First-principles data

Task: estimate the r2SCAN result for an O atom (bonded to 2 In, 1 Ga and 1 Zn; 3.48 Å from the defect) at an O vacancy with one H 2.6 Å away (charge -1; as H on metal; the missing O was bonded to 3 In; the metals nearest to the vacant site are In at 1.7 Å, In at 1.8 Å, In at 2.3 Å, In at 3.1 Å and Ga at 3.4 Å) in amorphous InGaZnO_x (In/Ga/Zn molar ratio 2/1/1) (remark: not checked against measurements; a learned potential made the glass; it may ionize in a larger cell; metals trap two of the electrons, and in HSE06 such forms are almost never as stable as charge +1; without the cell's charged background, about 0.2 eV higher per unit of positive charge; with the core hole its sign may differ).
Answer: initial-state O 1s binding energy relative to the average for oxygen in the defect-free film -0.01 eV and initial-state O 1s core-level shift (CLS) from the same atom's binding energy in the pristine structure 0.17 eV

Q: What does LAK on r2SCAN geometries give for cubic BN (F-43m) doped with Ge on 1.56% of the B sites (1.3×10²¹ cm⁻³) (periodic charge-neutral doping, pristine r2SCAN lattice constants, SOC not included) (remark: not checked against measurements)?
A: The calculated band gap of the pristine host is 5.527 eV.

Q: What does RPBE//rev-vdW-DF2 give for CH3CH2CH2CH2 adsorbed on Al/Ru-terminated RuAl(110) (remark: the same calculation in rev-vdW-DF2 missed its lab check)?
A: The formation energy relative to CH4(g) and H2(g) is 3.27 eV.

Task: estimate the rev-vdW-DF2 result for the reaction Ti(N(CH3)2)2Cl2* → Ti(N(CH3)2)2Cl* + Cl* on Al-terminated Al3Ti(110) precovered with 8.6 C per nm² (lateral cell area: 1.4 nm²) (remark: this method missed its lab check on clean surfaces' barriers; the surface itself rearranges; the layer rearranges into a higher form than its reference, and a lower one may exist; an adsorbed state may be short-lived; the layer rearranges into a lower form than its reference; the layer has a lower arrangement that the search missed; the barrier may be too high, as the path starts above the reactants' lowest state; counts from the reactant's rearranged layer; may include a further rebuilding of the surface; the barrier may be too low, as DFT didn't follow the whole path).
Answer: activation barrier for the back reaction starting from separately adsorbed products 1.42 eV

Q: What does r2SCAN+rVV10 give for the etch step (*N)2(*NH)SiCl + HCl(g) + H2O(g) → (*N)(*NH)SiCl2 + *NH + H2O(g) (HCl breaking the Si-N back bond (to *N), with H2O as the proton's relay) on β-Si3N4(0001) with surface group densities of 6.0 nm⁻² for NH2 and 6.0 nm⁻² for NH (1.50 nm² slab model)?
A: The change in outward dipole moment per cell after the reaction step and removal of any gaseous product, relative to the surface before the step is -0.32 e Å.

Q: What does BEEF-vdW on rescaled rev-vdW-DF2 geometries give for fluorine diffusion from below toward the Nb(110) surface (fluorine at 1.6 atoms per nm², moving from its lowest energy minimum at depths of 2.15 to 4.3 Å to its lowest at depths up to 2.15 Å) (remark: not checked against measurements)?
A: The ZPE-uncorrected overall barrier is 0.82 eV.

Task: estimate the HISS result for the Ag_Si defect in α-quartz SiO2 (P3221) (N↑ − N↓ equivalent to 1 μB at q = 0 and 0 μB at q = -1) (remark: a lower electronic state was found; one vibration describes it poorly; such barriers missed their lab check, and real ones can be far lower).
Answer: non-radiative hole-capture barrier by Marcus theory, starting from charge state -1 0.16 eV

Task: estimate the rev-vdW-DF2 result for solid Al2Cu2(OiPr)10 (molecular crystal in P21/c with Z = 2 in the primitive cell, ordered approximant of a disordered structure).
Answer: density 1.256 g/cm^3 and cell edge length parallel to the unique axis 15.811 Å

Task: estimate the LAK ΔSCF on r2SCAN geometries result for an O atom (bonded to 3 Hf at 2.04 to 2.28 Å; 3.4 Å from the defect's centre; 5.2 Å into the amorphous HfO2 from the electrode's outer plane) at N on O's site (2.4 Å into the amorphous HfO2 from the electrode's outer plane) in a stack of TiN(001)/a-HfO2/TiN(001) MIM structure (remark: atoms' shifts narrowly missed their lab check; one small model of the interface; the stack has a lower, rebuilt form; includes a wider rearrangement of the stack; the shift's zero is unsure by a few tenths of an eV).
Answer: O 1s core-level shift (CLS) referenced to the average binding energy 3 to 5.5 Å from the metal in amorphous HfO2 with the defect absent -0.11 eV

Task: estimate the PBEsol on rescaled r2SCAN geometries result for interstitial S in RhAl (Pm-3m) (most stable site, S next to 2 Al and 4 Rh, S taken from S2 gas) (remark: not checked against measurements; the small cell strains the interstitial, raising its energy).
Answer: E_sol (no ZPE) 4.49 eV and impurity solution energy after r2SCAN zero-point correction 4.54 eV

Q: What does PBEsol give for the band of the Si-H stretch of SiH2 bonded to C and Si (2 modes per cell) at the reacting site after the step SiH3CH3(g) → SiH2CH3* + H* (at the two atoms of one dimer (bare Si and bare Si)) on bare Si0.5Ge0.5(001)-2×1 (A_cell = 2.5 nm²) (remark: the product may have lower forms)?
A: The average bond length for the stretching mode is 1.503 Å.

Task: estimate the HSE06 on r2SCAN geometries result for a Zn atom (bonded to 5 O; 3.01 Å from the defect) at interstitial H (charge +1; as a hydroxyl; nearest metals Zn at 2.4 Å, Ga at 2.5 Å, In at 2.7 Å, Zn at 2.8 Å and Zn at 2.9 Å) in amorphous InGaZnO_x (In/Ga/Zn molar ratio 1/2/1) (remark: such values missed their lab check; a learned potential made the glass).
Answer: ⁶⁷Zn NQCC (C_Q) 28.4 MHz

Q: What does optB88-vdW//rev-vdW-DF2 give for cleavage of adsorbed cyclo[CH(SiH2)CHCHCHCH] into adsorbed cyclopentadienyl and adsorbed SiH2 on the mixed Co/Si-terminated CoSi2(110) surface (remark: not checked against measurements)?
A: The reaction energy with each species adsorbed separately is 0.18 eV.

Q: What does r2SCAN molecular dynamics give for one impact of a neutral 25 eV Ar atom on Si(111) functionalized with CH3 at one per top Si atom (impinging along the normal, lateral distances 1.03 Å to H raised 2.3 Å above the top and 1.30 Å to H raised 2.3 Å above the top, 0 K slab, depths referenced to the host's top atom (positive below, negative above)) (remark: one trajectory, not a mean)?
A: The kinetic energy of the target slab 1.2 fs into the simulation is 0.00 eV, the kinetic energy of the target slab 7.1 fs into the simulation is 0.00 eV, the kinetic energy of the target slab 13.1 fs into the simulation is 0.09 eV, the kinetic energy of the target slab 19.4 fs into the simulation is 0.98 eV, the kinetic energy of the target slab 26.2 fs into the simulation is 2.98 eV and the kinetic energy of the target slab 33.6 fs into the simulation is 6.75 eV.

Q: What does r2SCAN ΔSCF on r2SCAN+rVV10 geometries give for a C atom (bonded to 3 C and As) of intact adsorbed AsH2(tBu) on bare Cu(111) (coverage 1.14 per nm²) (remark: its lab check passed, but had no case like this; the hole is probably overscreened in this small cell)?
A: The C 1s binding energy (referenced to the Fermi level, calibrated to one measured line) is 285.14 eV.

Q: What does optB86b-vdW on r2SCAN geometries give for Ir diffusion by exchange with a vacancy in OsAl (Pm-3m) (Al-site substitutional–vacancy pair, vacancy also on the Al site) (remark: not checked against measurements; an upper bound; activation energies built on it missed their lab check)?
A: The migration barrier in all three dimensions is 4.43 eV and the E_saddle,max (solute hops) − E_min (solute–vacancy pair) is 2.39 eV.

Q: What does HSE06-D3(BJ)//r2SCAN+rVV10 give for the reaction O-H* + SiH3(NiPr2) → O-SiH3* + HNiPr2 (first ligand exchange) on 4H-SiC(0001) with one OH on each top Si atom (lateral cell area of 0.98 nm²) (remark: not checked against measurements; includes a rearrangement after desorption; on the hexagonally stacked one of this polytype's two terraces; the by-product is still bonded)?
A: The energy of desorption of the gaseous product is -0.26 eV.

Q: What does r2SCAN on HSE06 geometries give for the Mn_Hf defect in ordered Hf0.5Zr0.5O2 (Pc) (polar orthorhombic phase, Hf and Zr in alternate (001) planes, charge -1, spin 2, about C1 symmetry, nucleus: O with 1 Hf at 2.04 Å and 2 Zr at 2.04 to 2.14 Å, 2.71 Å from the atom with the most spin)?
A: The quadrupolar coupling constant χ of oxygen-17 is 0.91 MHz and the N↑ − N↓ in the atom's Voronoi cell is 0.016 electrons.

Q: What does r2SCAN on r2SCAN+rVV10 geometries give for a Si atom (in C2H6ClSi; bonded to 2 C and Cl, and to C of the surface) of reacted SiMe3Cl (split into C2H6ClSi (on C) and CH3 (on C)) on unpassivated diamond (100) 2×1 with symmetric dimers (adsorption density 0.99 nm⁻²) (remark: other products may be lower)?
A: The ground-state Bader charge of Si is 2.74 e, the Si Bader charge (core-hole state, incl. hole charge) is 1.67 e and the gain in QTAIM electron population of the adsorbate due to the core hole (exaggerates the charge transfer) is 0.71.

Task: estimate the HSE06 on r2SCAN+rVV10 geometries result for α-PbO2-type TiO2 co-doped with 1 Gd on Ti sites and 1 F on O sites in 16 formula units (most favorable arrangement found, P1 symmetry, no external stress) (remark: not checked against measurements; the α-PbO2-type cell is partly reconstructed; the α-PbO2-type cell's phonons weren't tested; 4f levels left out).
Answer: calculated E_gap 4.33 eV

Task: estimate the ωB97M-V/SMD//B3LYP-D4 result for the first TS of aqueous HO2⁻-mediated Si-Ge bond oxidation in the SiGe model cluster Si(OH)3-Ge(SiH3)3 (3 further explicit waters, etchant at 1 mol/L, multistep oxidation; at this point: Si-O forms).
Answer: WBI of the Si–Ge bond to the leaving group 0.82, IAO net charge q(Si) of the central atom 1.60 e, IAO atomic charge on the departing Ge atom -0.38 e and Wiberg bond order of the Si–O bond being formed 0.17

Task: estimate the r2SCAN result for Si on Al's site at the As core of the 30° Shockley partial in AlAs (F-43m) (Burgers vector 1/6⟨112⟩, line along ⟨110⟩, glide plane (111), core structure: glide set, with its core atoms paired along the line, one defect per 16.1 Å of line) (remark: this method missed its lab check in Si; includes the potential of a charged line, which depends on the cell).
Answer: defect–dislocation interaction energy at defect charge q = +1, with attraction counted as positive 0.07 eV

Task: estimate the r2SCAN+rVV10 result for the reaction Te-O + NH3 → Te-NH2 + H-O of one molecule with one Te-O bond in amorphous TeO2 (at one 1.99 Å bond picked as typical, with the attacked Te bonded to 4 O, and the leaving O to 2 Te at an angle of 126° to the bond) (remark: barely checked against measurements; a learned potential made the glass; probably about 0.2 eV too low, to judge by coupled cluster on molecules; a higher saddle may lie on the way).
Answer: transition-state energy relative to the gas-phase molecule and pristine glass 1.10 eV and Ea (from the molecule's lowest state next to the bond) 1.37 eV

Task: estimate the harmonic transition-state theory on RPBE//rev-vdW-DF2 result for the reaction N2H4* → 2 NH2* on Ru(0001) precovered with 1.3 hfac per nm² (1.59 nm² cell, hfac: hexafluoroacetylacetonate) (remark: any barrier to entering the layer is left out).
Answer: log10 of the reactive sticking coefficient at 300 °C, neglecting site blocking by the layer 0.0

Q: What does r2SCAN+rVV10 give for the reaction In-O + NH3 → In-NH2 + H-O of one molecule with one In-O bond in vitreous InGaZnO4 (for one 2.12 Å bond chosen for a low-energy transition state, attacked In bonded to 6 O, leaving O bonded to 1 Zn and 2 In at 116° and 138° to that bond) (remark: barely checked against measurements; a learned potential made the glass; other bonds change too; probably about 0.2 eV too low, to judge by coupled cluster on molecules; the search is unsure in glasses with a metal)?
A: The transition-state energy relative to the gas-phase molecule and pristine glass is 0.68 eV.

Q: What does r2SCAN give for dissolved Fe in NbN (P-6m2) (rich limits set by the pure elements or spontaneous vacancies, ignoring other compounds) (remark: not checked against measurements)?
A: The equilibrium activation energy for diffusion by the interstitial mechanism, relative to its most stable site (Nb-rich limit) is 7.16 eV and the equilibrium activation energy for diffusion by the interstitial mechanism, relative to its most stable site (N-rich limit) is 9.82 eV.

Task: estimate the DD-r2SCAN + one-dimensional multiphonon theory with HSE06 coupling result for the As_Al defect in sapphire (Al2O3) (net spin moment: 1 μB for charge -3, 0 μB for charge -4, metastable defect configuration for charge -4) (remark: one charge is never the lowest (negative U); an unsure charge correction; the repulsion is overstated; depends on where the coupling is taken; such values missed their lab check badly, and real capture can be far faster).
Answer: direct multiphonon-emission cross section for conduction-band electron capture at room temperature, q = -3 8e-22 cm²

Task: estimate the HSE06-D3(BJ)//r2SCAN+rVV10 result for the etch step (*Ge)2(*GeH)Ge• + CH3Cl(g) → (*Ge)2(*GeH)GeCl + CH3(g) (the dangling bond taking Cl from CH3Cl) on H-terminated Ge(100)-(2×1) (one H per dimer atom) (1.28 nm² slab model) (remark: this method missed its lab check on barriers; semilocal DFT tends to lower or remove radicals' barriers).
Answer: activation energy from the adsorbed state 0.63 eV, ΔE‡ measured from the separated reactants 0.34 eV, activation energy of the reverse reaction starting from the adsorbed products 0.43 eV and max(E_later − E_earlier) over all pairs of states on the reaction pathway, desorption included 0.63 eV

Q: What does optB86b-vdW on r2SCAN geometries give for Na impurity in Zr (P63/mmc) (remark: the same calculation in r2SCAN missed its lab check on differences between solutes)?
A: The activation energy for vacancy-mediated diffusion at equilibrium, referenced to the most stable site is 2.63 eV.

Task: estimate the HSE06 result for W on Hf's site next to Y on Hf's site in monoclinic HfO2 (P21/c) (charge -1, spin 1, about C1 symmetry, nucleus: Y with 7 O at 2.17 to 2.36 Å, part of the defect, 3.31 Å from the atom with the most spin) (remark: hardly checked against measurements for such a metal; the isotropic part lacks core polarization).
Answer: smallest-magnitude principal value of the ⁸⁹Y hyperfine tensor -1.14 MHz, ⁸⁹Y HFC principal value (middle in magnitude) -1.25 MHz and ⁸⁹Y principal hyperfine coupling constant (largest in magnitude) -1.66 MHz

Task: estimate the ωB97M-V/SMD//B3LYP-D4 with no outer waters result for [Ti(NH3)(OH)4(H2O)](aq) (distorted Oh, singlet) → [Ti(NH3)(OH)4](aq) (TBP, singlet) (liquid water as the balancing species) (remark: not checked against measurements).
Answer: standard Gibbs energy difference (products − reactants) at 25 °C -12.3 kJ/mol

Task: estimate the r2SCAN result for an O atom (bonded to 2 In and 1 Ga; 3.76 Å from the defect) at interstitial H (charge +1; as a hydroxyl; nearest metals Ga at 2.4 Å, In at 2.6 Å, Ga at 3.1 Å, Ga at 3.2 Å and In at 3.2 Å) in a-InGaO (In:Ga = 1:2) (remark: such values missed their lab check; a learned potential made the glass; includes a lasting rearrangement of the glass).
Answer: nuclear quadrupole coupling constant C_Q of ¹⁷O 6.10 MHz and η (EFG) 0.57